Computed values

Q: What does MACE-MPA-0 (machine-learned potential) give for Sc₂MnIr₂Sn (P-3m1, No. 164) (remark: without LO-TO splitting)?
A: The top optical phonon is 220 cm⁻¹.

Q: What does DFT (PBEsol) give for ZrNbV₄ (F-43m, No. 216) (uniaxial strain ∥ [111]: -1%)?
A: The lowest optical phonon at the zone centre (negative if imaginary) is 172.1 cm⁻¹.

Q: What does DFT (PBEsol) give for NbRh2Al3 (P4/mmm) (+1% biaxial strain in the (001) plane)?
A: The volume is 14 Å³ per atom.

Task: estimate the r2SCAN meta-GGA result for HfCo₃ (Pm-3m, No. 221).
Answer: density of states within about 0.2 eV of the Fermi level 0.947 states/eV per atom, mean Fermi velocity 2.593 10⁵ m/s, spin polarisation near the Fermi level -94.01 % and largest spin moment on one atom 1.177 μB

Task: estimate the DFT (PBEsol) result for GaAlSe3 (Cc).
Answer: volume 25 Å³ per atom

Q: What does r2SCAN+D4 give for Li2Ca2SbBi (P-6m2)?
A: The energy of formation is -1.0 eV per atom.

Q: What does OFR2 give for Cu₂Co₂PtNi (P4/mmm, No. 123) (biaxially strained by +1% in the (001) plane)?
A: The net moment is 0.7 μB per atom.

Q: What does DFT (PBEsol) give for ordered Sc₀.₂₅In₀.₂₅Al₀.₅N (C2/m, No. 12) (biaxially strained by +0.8% in the (100) plane)?
A: The lowest optical phonon at the zone centre (negative if imaginary) is 161.1 cm⁻¹, the mean lattice thermal conductivity at 300 K is 11.09 W/(m K) and the mean lattice thermal conductivity at 300 K with a single isotope of each element is 11.09 W/(m K).